DFT results

tetragonal Br2 Cl4 Cs2 Pt1 (space group #139) / r2SCAN+rVV10 / formation enthalpy: -1.5 eV per atom
rhombohedral Mg1 Mn1 O2 (space group #166) / r2SCAN+U / Mn NQCC (absolute value): 9.91 MHz / highest Mn NQR frequency: 2.96 MHz / principal EFG component V<sub>zz</sub> at the O site: 0.34 ×10²¹ V/m² / EFG asymmetry parameter η at the O site: 0.27 / O NQCC (absolute value): 0.209 MHz / highest O NQR frequency: 0.062 MHz
monoclinic Ca3 Pd3 Sn8 (space group #12) / r2SCAN / calculated band gap in the presence of spin-orbit coupling: 0.00 eV
tetragonal Ac1 In1 Mg1 Zn2 (space group #119) / r2SCAN / worst-axis ρ<sub>0λ</sub>: 16.6 ×10⁻¹⁶ Ω m²
monoclinic C<sub>6</sub>H<sub>6</sub>OS<sub>4</sub> (space group #9) / r2SCAN+rVV10 shifted to the HSE06 gap / refractive index for 589 nm light polarised parallel to the b-axis: 1.78 / refractive index at 589 nm for light polarized nearly perpendicular to the ab plane: 2.05 / refractive index at 589 nm in a direction 4° from the a axis: 2.08
hexagonal Ni<sub>3</sub>N / r2SCAN / bulk modulus B: 222 GPa
monoclinic Zn<sub>3</sub>(PO<sub>4</sub>)<sub>2</sub>·8H<sub>2</sub>O (space group #12) / r2SCAN+rVV10 shifted to the HSE06 gap / refractive index in the long-wavelength limit: 1.61 / ε<sub>∞</sub>: 2.58 / index of refraction n for 589 nm light: 1.62 / birefringence in the long-wavelength limit: 0.031 / refractive-index anisotropy at 589 nm: 0.031 / constringence: 81
Sr3PdP4 (space group Immm) / r2SCAN / average interband contribution to Im(ε) in the 800–2500 nm range: 7.0
trigonal Ag1 F6 Li1 Rh1 (space group #163) / r2SCAN / 4d orbital population per Ag atom (occupied states): 9.6 / occupied Ag 4d band center relative to the Fermi level: -1.70 eV / 4d orbital population per Rh atom (occupied states): 6.8 / occupied Rh 4d band center relative to the Fermi level: -2.85 eV / 2p orbital population per F atom (occupied states): 5.6 / occupied F 2p band center relative to the Fermi level: -4.39 eV
cubic Al1 Ni1 Pd1 Sc1 (space group #216) / r2SCAN / Fermi-level density of states: 0.51 per eV per atom
rhombohedral Sb2 Se1 Te2 (space group #160) / r2SCAN shifted to the HSE06 gap + SOC / calculated excess of the optical onset over the energy gap: 0.13 eV / threshold energy for direct absorption of 10 per micrometer: 0.96 eV / direct-transition absorption coefficient α(589 nm): 100 per μm / limiting efficiency of a 0.5-micrometre-thick solar cell based on the direct absorption spectrum: 4.9 %
monoclinic C<sub>15</sub>H<sub>10</sub>MnO<sub>7</sub> (space group #15) / r2SCAN+rVV10 / energy offset ΔE to the next same-spin valence band: 0.12 eV